DFT results

When gaseous [(GaH3)2]⁺ (doublet, in loosely held pieces, cation of: gallium trihydride dimer) is calculated with ωB97X-D3(BJ), the gallium–gallium distance is 2.739 Å and the minimum interatomic separation between Ga and H is 1.540 Å.